formula  symmetry  theory  remark  result
ScInSi2O7  C2  PBEsol  -  Voigt–Reuss–Hill shear modulus 66.89 GPa; isotropic Young's modulus in the Voigt–Reuss–Hill (VRH) scheme 176.6 GPa
Ga8PN7  Fm-3m  MACE-MPA-0 (machine-learned potential)  -  Voigt–Reuss–Hill shear modulus 72.12 GPa; isotropic Young's modulus in the Voigt–Reuss–Hill (VRH) scheme 190.3 GPa; elastic tensor component C11 227.0 GPa; elastic tensor component C12 150.0 GPa; elastic tensor component C44 109.7 GPa; highest phonon frequency at q = 0 for the cell used in the calculation 461.1 cm-1
Ga3In3AsP4Sb  Pm  PET-OMat-S (machine-learned potential)  -  Voigt–Reuss–Hill shear modulus 32.62 GPa; isotropic Young's modulus in the Voigt–Reuss–Hill (VRH) scheme 82.33 GPa; highest phonon frequency at q = 0 for the cell used in the calculation 317.6 cm-1; ΔE_mix vs. Pm In3Ga3As5Sb and Pm In3Ga3P5Sb 2.970 meV per atom; Poisson's ratio νH in the Hill approximation 0.262; Vickers hardness predicted by an empirical model 4.925 GPa
Tl3NS3  R3m  PET-MAD-S 1.6 (machine-learned potential)  -  Voigt–Reuss–Hill shear modulus 7.20 GPa; isotropic Young's modulus in the Voigt–Reuss–Hill (VRH) scheme 19.36 GPa; elastic tensor component C11 38.42 GPa; elastic tensor component C12 18.73 GPa; elastic tensor component C13 8.74 GPa; elastic tensor component C33 38.60 GPa
AlGa2BN2P2  Pm  PET-OMat-S (machine-learned potential)  -  Voigt–Reuss–Hill shear modulus 80.23 GPa; isotropic Young's modulus in the Voigt–Reuss–Hill (VRH) scheme 197.7 GPa; highest phonon frequency at q = 0 for the cell used in the calculation 820.3 cm-1; ΔE_mix vs. Pmn21 GaAlNP and Pmn21 GaBNP 61.56 meV per atom; Poisson's ratio νH in the Hill approximation 0.232; Vickers hardness predicted by an empirical model 12.12 GPa
Ga5AlAs6  P31m  PET-MAD-S 1.6 (machine-learned potential)  -  Voigt–Reuss–Hill shear modulus 40.13 GPa; isotropic Young's modulus in the Voigt–Reuss–Hill (VRH) scheme 100.0 GPa; ΔE_mix vs. P63mc GaAs and P63mc AlAs 1.629 meV per atom
Cu3Mg  R-3m  EAM (force field)  -  Voigt–Reuss–Hill shear modulus 23.05 GPa; isotropic Young's modulus in the Voigt–Reuss–Hill (VRH) scheme 63.75 GPa; elastic tensor component C11 127.6 GPa; elastic tensor component C12 71.67 GPa; elastic tensor component C13 65.42 GPa; elastic tensor component C33 159.8 GPa
Cd2Hg3SeTe4  Cm  PET-OMat-S (machine-learned potential)  -  Voigt–Reuss–Hill shear modulus 13.78 GPa; isotropic Young's modulus in the Voigt–Reuss–Hill (VRH) scheme 36.43 GPa; highest phonon frequency at q = 0 for the cell used in the calculation 148.1 cm-1; Poisson's ratio νH in the Hill approximation 0.322; polycrystalline longitudinal sound velocity 2.811 km s⁻¹; transverse sound velocity vt of the polycrystalline aggregate 1.440 km s⁻¹
GaAl2B3N6  Cm  PET-OMat-S (machine-learned potential)  -  Voigt–Reuss–Hill shear modulus 136.7 GPa; isotropic Young's modulus in the Voigt–Reuss–Hill (VRH) scheme 343.9 GPa; highest phonon frequency at q = 0 for the cell used in the calculation 1018 cm-1; ΔE_mix vs. R3m GaBN2 and R3m AlBN2 -1.885 meV per atom; Poisson's ratio νH in the Hill approximation 0.258; Vickers hardness predicted by an empirical model 20.64 GPa
NbTaN2  P-6m2  PET-OMat-S (machine-learned potential)  -  Voigt–Reuss–Hill shear modulus 178.4 GPa; isotropic Young's modulus in the Voigt–Reuss–Hill (VRH) scheme 455.1 GPa; elastic tensor component C11 565.5 GPa; elastic tensor component C12 237.1 GPa; elastic tensor component C13 207.3 GPa; elastic tensor component C33 607.7 GPa
VMnO4  Cmmm  SevenNet-l3i5 (machine-learned potential)  -  Voigt–Reuss–Hill shear modulus 76.89 GPa; isotropic Young's modulus in the Voigt–Reuss–Hill (VRH) scheme 205.4 GPa; Poisson's ratio νH in the Hill approximation 0.336; polycrystalline longitudinal sound velocity 8.150 km s⁻¹; transverse sound velocity vt of the polycrystalline aggregate 4.053 km s⁻¹; θD^el 627.6 K
Pt2NiCo  I4/mmm  MACE-MPA-0 (machine-learned potential)  -  Voigt–Reuss–Hill shear modulus 99.05 GPa; isotropic Young's modulus in the Voigt–Reuss–Hill (VRH) scheme 260.8 GPa; highest phonon frequency at q = 0 for the cell used in the calculation 213.8 cm-1; ΔE_mix vs. P4/mmm CoPt and P4/mmm NiPt -7.864 meV per atom; Poisson's ratio νH in the Hill approximation 0.317; polycrystalline longitudinal sound velocity 4.860 km s⁻¹
Ga2In4P3SbAs2  Cm  MACE-MPA-0 (machine-learned potential)  -  Voigt–Reuss–Hill shear modulus 25.49 GPa; isotropic Young's modulus in the Voigt–Reuss–Hill (VRH) scheme 66.63 GPa; highest phonon frequency at q = 0 for the cell used in the calculation 319.0 cm-1; ΔE_mix vs. Cm In4Ga2P3Sb3 and Cm In4Ga2P3As3 10.62 meV per atom; Poisson's ratio νH in the Hill approximation 0.307; Vickers hardness predicted by an empirical model 3.849 GPa
Nb2Ti2CN3  I4/mmm  PET-OMat-S (machine-learned potential)  -  Voigt–Reuss–Hill shear modulus 153.0 GPa; isotropic Young's modulus in the Voigt–Reuss–Hill (VRH) scheme 387.3 GPa; highest phonon frequency at q = 0 for the cell used in the calculation 624.1 cm-1; ΔE_mix vs. P4/mmm TiNbN2 and P4/mmm TiNbC2 -32.76 meV per atom
Pd3TaTi2Si3  Amm2  SevenNet-0 (machine-learned potential)  -  Voigt–Reuss–Hill shear modulus 38.78 GPa; isotropic Young's modulus in the Voigt–Reuss–Hill (VRH) scheme 107.7 GPa; highest phonon frequency at q = 0 for the cell used in the calculation 367.8 cm-1; Poisson's ratio νH in the Hill approximation 0.389; polycrystalline longitudinal sound velocity 5.066 km s⁻¹; transverse sound velocity vt of the polycrystalline aggregate 2.158 km s⁻¹
CdZn3Te3Se  R3m  PET-OMAD-S (machine-learned potential)  -  Voigt–Reuss–Hill shear modulus 20.77 GPa; isotropic Young's modulus in the Voigt–Reuss–Hill (VRH) scheme 54.63 GPa; highest phonon frequency at q = 0 for the cell used in the calculation 185.3 cm-1; ΔE_mix vs. P-43m Zn3CdTe4 and P-43m Zn3CdSe4 14.23 meV per atom; Poisson's ratio νH in the Hill approximation 0.315; polycrystalline longitudinal sound velocity 3.671 km s⁻¹
Na2Sb2Te3Se  Pm  PBEsol  -  Voigt–Reuss–Hill shear modulus 18.44 GPa; isotropic Young's modulus in the Voigt–Reuss–Hill (VRH) scheme 46.61 GPa; highest phonon frequency at q = 0 for the cell used in the calculation 175.6 cm-1; ΔE_mix vs. R-3m NaSbTe2 and R-3m NaSbSe2 7.828 meV per atom; Poisson's ratio νH in the Hill approximation 0.264; polycrystalline longitudinal sound velocity 3.293 km s⁻¹
Ca3GeS  Pm-3m  SevenNet-0 (machine-learned potential)  -  Voigt–Reuss–Hill shear modulus 24.45 GPa; isotropic Young's modulus in the Voigt–Reuss–Hill (VRH) scheme 63.39 GPa; elastic tensor component C11 110.7 GPa; elastic tensor component C12 22.39 GPa; elastic tensor component C44 16.10 GPa; Poisson's ratio νH in the Hill approximation 0.296
zinc-blende AlP  F-43m  PBE  -  Voigt–Reuss–Hill shear modulus 46.81 GPa; isotropic Young's modulus in the Voigt–Reuss–Hill (VRH) scheme 118.2 GPa; elastic tensor component C11 125.5 GPa; elastic tensor component C12 61.37 GPa; elastic tensor component C44 60.34 GPa; highest phonon frequency at q = 0 for the cell used in the calculation 427.6 cm-1
BaZrAl4SiGe3  Pm  MACE-MPA-0 (machine-learned potential)  -  Voigt–Reuss–Hill shear modulus 28.39 GPa; isotropic Young's modulus in the Voigt–Reuss–Hill (VRH) scheme 74.48 GPa; highest phonon frequency at q = 0 for the cell used in the calculation 366.3 cm-1; ΔE_mix vs. P2/m BaZrAl4Ge4 and P2/m BaZrAl4Si4 5.761 meV per atom; Poisson's ratio νH in the Hill approximation 0.312; polycrystalline longitudinal sound velocity 4.825 km s⁻¹
CeNi2SiGe  I4mm  PBE  -  Voigt–Reuss–Hill shear modulus 53.26 GPa; isotropic Young's modulus in the Voigt–Reuss–Hill (VRH) scheme 139.9 GPa; elastic tensor component C11 203.4 GPa; elastic tensor component C12 76.98 GPa; elastic tensor component C13 94.94 GPa; elastic tensor component C33 187.8 GPa
Mg5Au2Zn5  Pm  PET-OMAD-S (machine-learned potential)  -  Voigt–Reuss–Hill shear modulus 20.01 GPa; isotropic Young's modulus in the Voigt–Reuss–Hill (VRH) scheme 53.42 GPa; highest phonon frequency at q = 0 for the cell used in the calculation 305.0 cm-1
Nb4Ta2C3  P-3m1  SevenNet-l3i5 (machine-learned potential)  -  Voigt–Reuss–Hill shear modulus 83.90 GPa; isotropic Young's modulus in the Voigt–Reuss–Hill (VRH) scheme 222.6 GPa; elastic tensor component C11 325.5 GPa; elastic tensor component C12 121.5 GPa; elastic tensor component C13 159.7 GPa; elastic tensor component C33 415.3 GPa
Hg4TeSe3  P-43m  PBEsol  doubtful  Voigt–Reuss–Hill shear modulus 11.34 GPa; isotropic Young's modulus in the Voigt–Reuss–Hill (VRH) scheme 31.59 GPa; Poisson's ratio νH in the Hill approximation 0.393; polycrystalline longitudinal sound velocity 2.835 km s⁻¹; transverse sound velocity vt of the polycrystalline aggregate 1.192 km s⁻¹; θD^el 128.7 K
SnSi5N8  Pm  PBEsol  -  Voigt–Reuss–Hill shear modulus 88.11 GPa; isotropic Young's modulus in the Voigt–Reuss–Hill (VRH) scheme 227.9 GPa; Poisson's ratio νH in the Hill approximation 0.293; Vickers hardness predicted by an empirical model 13.30 GPa
Sn8AuPt  C222  PET-OMat-S (machine-learned potential)  -  Voigt–Reuss–Hill shear modulus 16.57 GPa; isotropic Young's modulus in the Voigt–Reuss–Hill (VRH) scheme 44.80 GPa
Pb4Se3S  Pm-3m  PBEsol  -  Voigt–Reuss–Hill shear modulus 29.57 GPa; isotropic Young's modulus in the Voigt–Reuss–Hill (VRH) scheme 74.63 GPa; ΔE_mix vs. Fm-3m PbSe and Fm-3m PbS 9.448 meV per atom; Poisson's ratio νH in the Hill approximation 0.262; polycrystalline longitudinal sound velocity 3.418 km s⁻¹; transverse sound velocity vt of the polycrystalline aggregate 1.941 km s⁻¹
NaH  Fm-3m  PW91  -  Voigt–Reuss–Hill shear modulus 19.35 GPa; isotropic Young's modulus in the Voigt–Reuss–Hill (VRH) scheme 45.43 GPa; elastic tensor component C11 43.72 GPa; elastic tensor component C12 12.94 GPa; elastic tensor component C44 22.56 GPa; Poisson's ratio νH in the Hill approximation 0.174
Cd4TeSe3  P-43m  Stillinger-Weber (force field)  -  Voigt–Reuss–Hill shear modulus 27.56 GPa; isotropic Young's modulus in the Voigt–Reuss–Hill (VRH) scheme 69.97 GPa; ΔE_mix vs. F-43m CdTe and F-43m CdSe 12.69 meV per atom; Poisson's ratio νH in the Hill approximation 0.269; polycrystalline longitudinal sound velocity 3.882 km s⁻¹; transverse sound velocity vt of the polycrystalline aggregate 2.182 km s⁻¹
SnCs4GeI7Cl5  P1  PET-OMAD-S (machine-learned potential)  -  Voigt–Reuss–Hill shear modulus 4.09 GPa; isotropic Young's modulus in the Voigt–Reuss–Hill (VRH) scheme 10.61 GPa; highest phonon frequency at q = 0 for the cell used in the calculation 274.7 cm-1; ΔE_mix vs. R-3m Cs4SnGeCl12 and R-3m Cs4SnGeI12 22.13 meV per atom; Poisson's ratio νH in the Hill approximation 0.298; polycrystalline longitudinal sound velocity 1.808 km s⁻¹
Ta2ScYO8  P2  PBEsol  -  Voigt–Reuss–Hill shear modulus 49.87 GPa; isotropic Young's modulus in the Voigt–Reuss–Hill (VRH) scheme 133.0 GPa; highest phonon frequency at q = 0 for the cell used in the calculation 810.3 cm-1; Poisson's ratio νH in the Hill approximation 0.334; polycrystalline longitudinal sound velocity 5.286 km s⁻¹; transverse sound velocity vt of the polycrystalline aggregate 2.641 km s⁻¹
SnSi3C4  Cm  PET-MAD-S 1.6 (machine-learned potential)  -  Voigt–Reuss–Hill shear modulus 63.89 GPa; isotropic Young's modulus in the Voigt–Reuss–Hill (VRH) scheme 169.1 GPa; highest phonon frequency at q = 0 for the cell used in the calculation 993.6 cm-1; Poisson's ratio νH in the Hill approximation 0.323; polycrystalline longitudinal sound velocity 7.487 km s⁻¹; transverse sound velocity vt of the polycrystalline aggregate 3.826 km s⁻¹